Simulation summary

[PET-MAD-S 1.6 (machine-learned potential)] cubic Zr3Ge in Pm-3m, no. 221: volume = 20.3 Å³ per atom
[vdW-DF2] Ba2SrRuO6 in I4/m, -1.5% biaxial strain in the (001) plane, other dimensions held (remark: not the ground state): magnetic moment = 0.20 Bohr magnetons per atom
[SevenNet-l3i5 (machine-learned potential)] trigonal BeZn2Te3 in P3m1, no. 156: volume = 27.5 Å³ per atom
[MACE-MPA-0 (machine-learned potential)] monoclinic Sr2Ir2Zn3Cd in Pm, no. 6: polycrystalline transverse sound velocity = 1.576 km/s, θD from the mean sound velocity = 183.0 K
[PBEsol+DMFT] triclinic Ru2O2IBr3 in P1, no. 1: largest screened d-shell local moment in the paramagnetic phase = 0.152 μB, maximum equal-time d-shell moment = 1.550 μB, quasiparticle mass enhancement = 1.170
[HSE06] tetragonal ScZr2MgN in P4/mmm, no. 123, biaxially strained by +0.8% in the (001) plane: electronic density of states near the Fermi level (within about 0.2 eV) = 0.363 states/eV per atom, strain-induced change in total energy = 2.171 meV atom⁻¹, average in-plane normal stress (+ tensile, − compressive) = 2.281 GPa
[LDA] monoclinic Cd3ZnTe4 in Pm, no. 6: volume = 31.8 Å³ per atom
[r2SCAN] orthorhombic RuSi in Cmcm, no. 63, at the lattice parameters of PtSi: electronic density of states near the Fermi level (within about 0.2 eV) = 0.841 states/eV per atom, average Fermi velocity = 4.091 10⁵ m/s, direction-averaged Drude plasma frequency = 5.481 eV, bulk resistivity × MFP, directional mean = 8.633 10⁻¹⁶ Ω m²
[HSE06] monoclinic CaTlSbBr2Cl4 in C2, no. 5 (remark: doubtful: it includes the strain energy of another functional's geometry): CaTlSbCl6–CaTlSbBr6 mixing energy (P312 endmembers as reference) = 0.144 meV atom⁻¹
[BEEF-vdW] Zn4Se3Te in R3m: volume = 25.6 Å³ per atom
[HSE12s] orthorhombic In4N3Sb in Pmm2, no. 25: computed band gap = 0.00 eV
[r2SCAN] orthorhombic Al3GaP3As in Pmm2, no. 25: volume = 21.0 Å³ per atom
[HSEsol+SOC] hexagonal MgYAl in P63/mmc, no. 194: computed band gap = 0.00 eV
[MACE-MPA-0 (machine-learned potential)] orthorhombic Zr3Mn3Co3SiGe2 in Imm2, no. 44: E_form = -0.30 eV/atom
[PBEsol] cubic Mn3ZnC in Pm-3m, no. 221, biaxially strained by -1.2% in the (110) plane: computed band gap = 0.00 eV
[PBEsol] cubic Lu3GaN in Pm-3m, no. 221 (remark: without LO-TO splitting): ω_max(Γ) = 482 cm-1